Computed values

LDA predicts that the TiRu<sub>2</sub>Cu (110) surface (#123) (d<sub>slab</sub> = 4.3 Å) (remark: doubtful: it includes the strain energy of another functional's geometry) has a surface energy σ of 2.24 J m-2.
PBE gives the Ga<sub>2</sub>AlP<sub>3</sub> (010) surface (#44) (d<sub>slab</sub> = 17.5 Å) a surface energy σ of 0.73 J m-2.
PET-OMat-S (machine-learned potential) predicts that the ordered Ta<sub>0.6</sub>Nb<sub>0.4</sub>C (010) surface (#71) (d<sub>slab</sub> = 4.4 Å) has a surface energy σ of 1.41 J m-2.
PBEsol predicts that the (110) surface of CdSiBi2 (I-42d) (11.5 Å film) has a surface energy σ of 0.39 J m-2.
PBEsol gives the marcasite-type copper diselenide (100) surface (d<sub>slab</sub> = 15.0 Å) a surface energy σ of 0.53 J m-2.
PBEsol predicts that the (11-20) surface of wurtzite GaAs (P63mc) (8.0 Å film) has a surface energy σ of 0.60 J m-2. In the lab, GaAs (F-43m) shows a surface energy of 0.76 J/m² ((110) face, fracture surface energy).
r2SCAN predicts that the (010) surface of GaAl2As3 (Imm2) (18.3 Å film) has a surface energy σ of 0.89 J m-2.
MEAM (force field) gives the D022 VNi<sub>3</sub> (100) surface (#139) (d<sub>slab</sub> = 3.5 Å) a surface energy σ of 2.01 J m-2.
SevenNet-0 (machine-learned potential) gives the (110) surface of MnZn (Pm-3m) (10.4 Å film) a surface energy σ of 1.14 J m-2.
r2SCAN predicts that the (010) surface of Sc2Nb2AuAg (Cm) (6.1 Å film) has a surface energy σ of 1.56 J m-2.
PBE gives the ZrTiCoSi<sub>2</sub> (100) surface (#119) (d<sub>slab</sub> = 7.6 Å) a surface energy σ of 1.76 J m-2.
PBEsol gives the V<sub>2</sub>W<sub>3</sub> (110) surface (#12) (d<sub>slab</sub> = 12.3 Å) a surface energy σ of 3.57 J m-2.
PET-OMat-S (machine-learned potential) gives the InGaPSb (11-20) surface (#160) (d<sub>slab</sub> = 6.4 Å) a surface energy σ of 0.31 J m-2.
PET-OMat-S (machine-learned potential) predicts that the (100) surface of WGeSi (I4mm) (6.5 Å film) has a surface energy σ of 2.20 J m-2.
PBE predicts that the In<sub>3</sub>PAsSb (010) surface (#8) (d<sub>slab</sub> = 8.7 Å) (remark: doubtful: it includes the strain energy of another functional's geometry) has a surface energy σ of 0.41 J m-2.
vdW-DF-cx gives the zinc-blende gallium nitride (110) surface (#216) (d<sub>slab</sub> = 8.0 Å) (remark: doubtful: it includes the strain energy of another functional's geometry) a surface energy σ of 2.06 J m-2.
AM05 predicts that the (001) surface of rock-salt HfN (Fm-3m) (4.5 Å film) (remark: doubtful: it includes the strain energy of another functional's geometry) has a surface energy σ of 1.62 J m-2.
PBE predicts that the ScNbCo<sub>2</sub>Sb<sub>2</sub> (11-20) surface (#160) (d<sub>slab</sub> = 6.3 Å) (remark: doubtful: it includes the strain energy of another functional's geometry) has a surface energy σ of 1.62 J m-2.
PET-OMAD-S (machine-learned potential) gives the wurtzite boron phosphide (10-10) surface (d<sub>slab</sub> = 11.0 Å) a surface energy σ of 1.74 J m-2.
MACE-MPA-0+D3(BJ) (machine-learned potential) gives the m-hafnium oxide (010) surface (d<sub>slab</sub> = 5.2 Å) a surface energy σ of 2.77 J m-2.
PBEsol predicts that the (111) surface of TiGa3 (Pm-3m) (6.8 Å film) has a surface energy σ of 0.80 J m-2.
r²SCAN+D3(BJ)-ATM gives the Na<sub>3</sub>WMo<sub>2</sub>O<sub>6</sub> (100) surface (#12) (d<sub>slab</sub> = 15.2 Å) (remark: doubtful: it includes the strain energy of another functional's geometry) a surface energy σ of 1.53 J m-2.
PET-OMAD-S (machine-learned potential) predicts that the δ-tungsten mononitride (11-20) surface (#187) (d<sub>slab</sub> = 7.1 Å) has a surface energy σ of 1.91 J m-2.
PBEsol predicts that the (111) surface of Mo (Im-3m) (7.2 Å film) has a surface energy σ of 3.45 J m-2. In experiments on Mo (Im-3m), the mean surface energy is 1.96 J/m² (solid at melting point).
SevenNet-l3i5 (machine-learned potential) gives the Th2S3-type titanium(III) oxide (100) surface (d<sub>slab</sub> = 11.7 Å) a surface energy σ of 1.20 J m-2.
LDA predicts that the (001) surface of InTe (Fm-3m) (9.4 Å film) (remark: doubtful: it includes the strain energy of another functional's geometry) has a surface energy σ of 0.39 J m-2.
PBEsol predicts that the M'-lutetium tantalate (010) surface (#13) (d<sub>slab</sub> = 10.8 Å) has a surface energy σ of 0.72 J m-2.
PET-OMat-S (machine-learned potential) gives a (0001)-oriented surface of quartz (silica) (#154) (d<sub>slab</sub> = 10.9 Å) a surface energy σ of 2.24 J m-2. As measured, SiO2 (quartz, P3121) has a mean surface energy of 0.78 J/m² (powder).
r2SCAN predicts that the Ti<sub>3</sub>Pb (0001) surface (#194) (d<sub>slab</sub> = 4.7 Å) has a surface energy σ of 1.45 J m-2.
PET-OMAD-S (machine-learned potential) gives a (11-20)-oriented surface of CdS (cadmium sulfide) (#194) (d<sub>slab</sub> = 7.6 Å) a surface energy σ of 0.31 J m-2.
MEAM (force field) gives the CoCu<sub>2</sub> (110) surface (#225) (d<sub>slab</sub> = 5.9 Å) a surface energy σ of 0.95 J m-2.
PBE predicts that the Cd<sub>2</sub>ZnS<sub>3</sub> (100) surface (#5) (d<sub>slab</sub> = 6.0 Å) (remark: doubtful: it includes the strain energy of another functional's geometry) has a surface energy σ of 0.46 J m-2.